compound & case & theory & remark & Ta 4f7/2 core-level shift with respect to the substrate line [eV] \\
\hline
bare cubic TaN(100), distorted & surface Ta atom (bonded to 5 N, and to N of the adsorbate; 0.3 Å below the adsorbate-free surface's top heavy atom; Ta-N 2.21 to 2.48 Å, Ta-adsorbate N 1.99 Å; one of 2 alike) beside reacted W(NtBu)2(NMe2)2 (split into C10H24N3W (on N and Ta) and C2H6N (on Ta)), coverage 0.65 per nm² & PBEsol ΔSCF on r2SCAN+rVV10 geometries & its lab check passed, but had no case like this; the thin slab distorts; the surface is metastable, as it has a lower form; the slab is probably too thin, so it may be 0.4 eV off; other products may be lower & 0.00 \\